Simulation summary

SCAN run on Ge6SeTe5 (space group Cm, no. 8), biaxially strained by +2% in the (001) plane, cell otherwise fixed finished: computed minimum direct band gap = 0.655 eV
HSE06@PBE run on GaAl3Se6 (space group R-3, no. 148) (remark: doubtful: the step to a band edge, which was taken from another method's bands, may not hold here) finished: computed minimum direct band gap = 0.988 eV